Computed values

- SrNiSn$_3$ (#107): OFR2 density of states within about 0.4 eV of the Fermi energy 0.356 states/eV per atom
- ZrSiP$_2$ (#1): HISS density of states within about 0.4 eV of the Fermi energy 0.048 states/eV per atom
- Sr$_2$FeAlO$_6$ (#123), neutral missing Sr atom (VSr), 40-atom cell: r²SCAN density of states within about 0.4 eV of the Fermi energy 0.325 states/eV per atom, spin polarisation in the vicinity of the Fermi level -56.71 %, maximum local spin moment 2.845 Bohr magnetons
- Sc$_5$ZrRh$_6$ (#12): GGA-PBEsol density of states within about 0.4 eV of the Fermi energy 0.534 states/eV per atom
- tetragonal VIr, Si on the Ir site (Si$_\text{Ir}$), 1 in 16: r²SCAN density of states within about 0.4 eV of the Fermi energy 0.927 states/eV per atom
- Hf3ZrBi2P2 (P3m1), Ta substituting for Zr, 1 in 4: LDA density of states within about 0.4 eV of the Fermi energy 0.298 states/eV per atom
- Ti$_2$MnIr$_2$NiAl$_2$ (#115), neutral antisite Mn on the Ir sublattice (MnIr) (site 2 of 2), 32-atom cell: vdW-DF-cx density of states within about 0.4 eV of the Fermi energy 0.546 states/eV per atom, spin polarisation in the vicinity of the Fermi level -19.53 %, total spin magnetic moment of the cell 1.63 Bohr magnetons, maximum local spin moment 1.012 Bohr magnetons
- Mg$_5$Zn (#155): r2SCAN+SOC (remark: doubtful) density of states within about 0.4 eV of the Fermi energy 0.304 states/eV per atom
- WNbCu6Te8 (P-4m2), neutral niobium antisite on the tellurium site (next to 3 Cu and 1 Nb), simulation box of 32 atoms: HSE12s density of states within about 0.4 eV of the Fermi energy 0.379 states/eV per atom
- Ni$_6$Zn$_2$Ge (#189): LDA density of states within about 0.4 eV of the Fermi energy 0.908 states/eV per atom
- Y2Rh3Si (P63/mmc), neutral Rh vacancy, 36-atom cell: SOGGA density of states within about 0.4 eV of the Fermi energy 0.537 states/eV per atom
- NbAu$_2$ (#191), Cr on the Nb site (CrNb), 1 in 9: r2SCAN+rVV10 density of states within about 0.4 eV of the Fermi energy 0.388 states/eV per atom, spin polarisation in the vicinity of the Fermi level 13.83 %, total spin magnetic moment of the cell 3.285 Bohr magnetons, maximum local spin moment 3.761 Bohr magnetons
- Ca$_3$Mg$_3$Pd$_5$AuGa$_6$ (#12), close pair: HISS density of states within about 0.4 eV of the Fermi energy 0.325 states/eV per atom
- Y$_2$Cr$_2$C$_3$ (#12), P on the C site (PC) (3-fold site), 1 in 12: LDA density of states within about 0.4 eV of the Fermi energy 0.637 states/eV per atom
- Yb$_9$Si$_{13}$Ge$_2$ (#1), close pair: GGA-PBEsol density of states within about 0.4 eV of the Fermi energy 3.248 states/eV per atom, pair binding energy (negative = bound) -0.141 eV
- Sc$_2$CrIr$_5$B$_2$ (#127), Mo on the Cr site (MoCr), 1 in 4: GGA-PBEsol density of states within about 0.4 eV of the Fermi energy 0.506 states/eV per atom, spin polarisation in the vicinity of the Fermi level 39.92 %, total spin magnetic moment of the cell 8.567 Bohr magnetons, maximum local spin moment 2.614 Bohr magnetons
- Nb2RhCo2 (P4/mbm), neutral Nb-on-Rh antisite, 30-atom cell: TM density of states within about 0.4 eV of the Fermi energy 0.769 states/eV per atom
- Sc$_4$GeS$_2$ (#11), neutral antisite Sc on the Ge sublattice (ScGe), 28-atom cell: r²SCAN density of states within about 0.4 eV of the Fermi energy 0.602 states/eV per atom
- PtCu$_6$Zn (#123), Sn on the Zn site (SnZn), 1 in 4: HSE06 density of states within about 0.4 eV of the Fermi energy 0.225 states/eV per atom
- NbO (#221), Li on the Nb site (LiNb), 8.33% Li: HSE06 density of states within about 0.4 eV of the Fermi energy 0.222 states/eV per atom
- HfCu4Zn (F-43m), Zr substituting for Hf, 1 in 4: BLYP density of states within about 0.4 eV of the Fermi energy 0.318 states/eV per atom
- Ti$_3$AlC (#12): LDA density of states within about 0.4 eV of the Fermi energy 0.695 states/eV per atom
- Sc$_3$Ru$_2$Cu (#123), Ni on the Ru site (NiRu), 25% Ni: optB88-vdW density of states within about 0.4 eV of the Fermi energy 0.587 states/eV per atom
- Pd$_5$CuIn$_2$ (#55): SG4 density of states within about 0.4 eV of the Fermi energy 0.439 states/eV per atom
- MoW3Rh8 (Cm): HSE06 density of states within about 0.4 eV of the Fermi energy 0.523 states/eV per atom
- SnMoS$_2$Se$_2$ (#1), Sb on the S site (SbS) (site 1 of 4), 1 in 12: rVV10 density of states within about 0.4 eV of the Fermi energy 0.397 states/eV per atom
- Nb$_4$SnC$_2$P (#187), Bi on the Sn site (BiSn), 1 in 4: HSE06 density of states within about 0.4 eV of the Fermi energy 0.364 states/eV per atom
- MgScIr$_4$Ga$_2$ (#123), neutral antisite Ir on the Ga sublattice (IrGa) (site 1 of 2), 32-atom cell: WC density of states within about 0.4 eV of the Fermi energy 0.388 states/eV per atom
- Ni3ZnSi2 (P6/mmm): WC density of states within about 0.4 eV of the Fermi energy 0.421 states/eV per atom
- CdSn$_7$O$_8$ (#99), Au on the Sn site (AuSn) (site 1 of 7), 1 in 14: BEEF-vdW (remark: doubtful: the cells may differ in a second way, such as a distortion that only some of them made, so their differences needn't come from the stated change) density of states within about 0.4 eV of the Fermi energy 0.100 states/eV per atom
- Zr$_3$Ir (#5), Cu on the Ir site (CuIr), 1 in 8: vdW-DF3-opt2 density of states within about 0.4 eV of the Fermi energy 1.176 states/eV per atom
- BaZn$_2$Sb$_2$ (#139), S on the Sb site (SSb), 1 in 10: r²SCAN density of states within about 0.4 eV of the Fermi energy 0.152 states/eV per atom